Computed values

Crystal; Space group; Case; Method; Calculated band gap [eV]; measured
SrTiO3; Pm-3m; on the lattice of SrSnO3; PBEsol; 1.63; unstrained SrTiO3 (Pm-3m): band gap 3.2 eV (298 K)
BaSrPdO3; Imm2; -; HSE06@PBE; 2.12; -
AgBiO₂; P4mm, #99; -; HSE06@PBE; 1.05; -
Zn3SiO5; R3m; -; PBE; 1.08; -